{"formula": "CaBe(CO₃)₂", "sg": "C222₁", "xc": "HSE06", "magnetization M [μ_B/atom]": 0.00}
{"formula": "lanthanum cobalt oxide La₂Co₂O₅", "sg": "Ima2", "xc": "r2SCAN+U", "magnetization M [μ_B/atom]": 0.00}
{"formula": "ZrCl2", "sg": "P63/mmc", "xc": "PBE", "magnetization M [μ_B/atom]": 0.00}
{"formula": "MgV6O7", "sg": "R3m", "xc": "r2SCAN+U", "magnetization M [μ_B/atom]": 0.00}
{"formula": "UBr₃Cl", "sg": "Imm2", "xc": "r2SCAN+rVV10", "remark": "the magnetic order is undecided", "magnetization M [μ_B/atom]": 0.40}
{"formula": "MnNiPd", "sg": "I4mm", "xc": "r²SCAN", "magnetization M [μ_B/atom]": 0.00}
{"formula": "potassium ferrate(V)", "sg": "I-42m", "xc": "r2SCAN+rVV10", "magnetization M [μ_B/atom]": 0.00}
{"formula": "VCo intermetallic", "sg": "Pm-3m", "xc": "r²SCAN", "magnetization M [μ_B/atom]": 0.98}